HSE06 gives Zr6IrBiSb (P-6) a calculated band gap of 0.00 eV.
r2SCAN predicts that the CaMnF$_6$(001) surface (#225) (12.1 Å film) has a calculated band gap of 2.95 eV.
HISS predicts that the Ga$_2$PBi(110) surface (#122) (10.4 Å film) has a calculated band gap of 1.25 eV.
HSE06 gives a (010)-oriented film of PdNiSn (about 9 Å thick (on the ordered crystal's own axes), with Au for the outermost Pd) a calculated band gap of 0.00 eV.